Calculated properties

crystal; symmetry; case; theory; remark; result
4H-SiC; P63mc; S on C's site next to a vacancy of C, in its lowest form at each charge; HSE06 hybrid DFT; "its two charges lie on unlike sites or axes; not checked against measurements"; "transition level ε(+1/0) measured from the VBM 1.69 eV; dε(+1/0)/dP, referenced to the VBM 4 meV/GPa; d[E_C − ε(+1/0)]/dP -2 meV/GPa"
one additional Mg atom in an amorphous SiOₓ network with x = 1.75; -; averaged over the lowest-energy site in each cell; HSE06 on r2SCAN geometries; "not checked against measurements; the glass is a bond-switching model"; transition level ε(+2/0) measured from the VBM 2.76 eV
ordered ZnSe0.25S0.75; #215; zinc-site yttrium, ordered phase of the alloy; HSE06 + a hydrogenic model with r2SCAN's band mass; "the host's gap may be too narrow; this method missed its lab check"; "transition level ε(+1/0) measured from the VBM 3.00 eV; transition level ε(+1/0) measured down from the CBM 0.03 eV"
rutile magnesium fluoride; #136; silver at an interstitial site; HSE06 hybrid DFT; "a lower state may be missing; less sure for a partly filled d or f shell; the host's gap may be too narrow; the guest may have taken a host atom's site; this method missed its lab check"; "transition level ε(+2/+1) measured from the VBM 2.17 eV; transition level ε(+2/+1) measured down from the CBM 7.29 eV; transition level ε(+1/-1) measured from the VBM 7.39 eV; transition level ε(+1/-1) measured down from the CBM 2.08 eV"
monoclinic zirconium dioxide; #14; zirconium-site platinum, spin magnetic moments of 0 and 1 μB in charge states 0 and -1, respectively; HISS; "one charge is never the lowest (negative U); this method missed its lab check"; "transition level ε(0/-1) measured from the VBM 3.83 eV; transition level ε(0/-1) measured down from the CBM 2.31 eV"
ordered Ga0.875Al0.125As; #216; aluminum-site ruthenium, ordered phase of the alloy; DD-RSH-CAM; "spin-orbit coupling matters here, and is left out; less sure for a partly filled d or f shell; a charge may not be stable"; "transition level ε(0/-1) measured from the VBM 1.34 eV; transition level ε(0/-1) measured down from the CBM 0.37 eV; transition level ε(-1/-2) measured from the VBM 1.40 eV; transition level ε(-1/-2) measured down from the CBM 0.31 eV"
tungsten interstitial in amorphous Zr2Al2O7; -; averaged over the lowest-energy site in each cell; DD-PBE0 on r2SCAN geometries; "not checked against measurements; a learned potential made the glass"; "transition level ε(+6/+5) measured from the VBM 2.58 eV; transition level ε(+5/+4) measured from the VBM 3.37 eV; transition level ε(+4/+2) measured from the VBM 3.84 eV; transition level ε(+2/+1) measured from the VBM 4.28 eV"
stibnite Sb2S3; Pnma; Si on Sb's site, on the 4c site with 5 S neighbours at a mean 2.70 Å; r2SCAN+rVV10 with HSE06 band edges; this method missed its lab check; "transition level ε(+1/-1) measured from the VBM 1.39 eV; transition level ε(+1/-1) measured down from the CBM 0.43 eV"